{"compound": "Zn and Hf co-doped wurtzite AlN (8.33% and 8.33% of cation sites, respectively)", "system": "(0001)-oriented film at +2% biaxial strain, single Al₄₀Zn₄Hf₄N₄₈ special quasirandom structure, lowest unconstrained polarization-switching path found for 48 formula units", "method": "HSE06 on r2SCAN+rVV10 geometries", "calculated band gap (at the transition state) [eV]": 3.64}
{"compound": "aqueous conversion of [Mn(C4H5O6)(H2O)4]⁺ (octahedral, sextet, ligand bound by 1 alcohol OH and 1 carboxyl O, protonated at alcohol O, carboxyl O and coordinated alcohol O) to [Mn(C4H5O6)(H2O)5]⁺ (octahedral, sextet, ligand bound by 1 carboxyl O, protonated at alcohol O ×2 and carboxyl O)", "system": "balanced by liquid water; ligand, in any protonation state: L-tartrate", "method": "LC-ωPBE-D3(BJ)/SMD//B3LYP-D4 with no outer waters", "remark": "not checked against measurements", "standard Gibbs energy change at 25 °C [kJ/mol]": 5.0}
{"compound": "amorphous In-Ga-Zn oxide (In:Ga:Zn = 1:1:4)", "system": "nearest metal to an H on metal at an O vacancy holding one H (charge -1; with two electrons trapped on metals)", "method": "DFT (r2SCAN)", "remark": "such values missed their lab check; a learned potential made the glass; most sites may ionize in a larger cell; some sites include a lasting rearrangement of the glass; most sites are probably less stable than at charge +1", "size of the quadrupole coupling C_Q of ⁷¹Ga (mean over 5 sites where that is Ga) [MHz]": 14.0, "size of the quadrupole coupling C_Q of ⁷¹Ga (lowest of 5 sites where that is Ga) [MHz]": 7.1, "size of the quadrupole coupling C_Q of ⁷¹Ga (highest of 5 sites where that is Ga) [MHz]": 24.1, "scatter (1σ) of the size of the quadrupole coupling C_Q of ⁷¹Ga (over 5 sites where that is Ga) [MHz]": 6.2}
{"compound": "ZrSi2", "space_group": "Cmcm", "system": "Pd migration by the vacancy mechanism, on Zr's site, paired with a vacancy of Zr, axes c < a < b, rich limits set by the pure elements or spontaneous vacancies, ignoring other compounds", "method": "DFT (r2SCAN)", "remark": "this method missed its lab check; diffusion in real samples may be far faster", "activation energy of diffusion with equilibrium vacancies (Zr-rich) [eV]": 6.72, "activation energy of diffusion with equilibrium vacancies (Si-rich) [eV]": 5.13}